Computed values

With PBEsol+DMFT, we obtain for the (001) Nb1 Sn1 Zr1 surface (No. 139) (15.4 Å film) a calculated VBM–CBM gap of 0.00 eV.
With DFT (PBEsol), we obtain for Ni2 Y1 Zn4 (No. 136) a bulk modulus B of 120 GPa.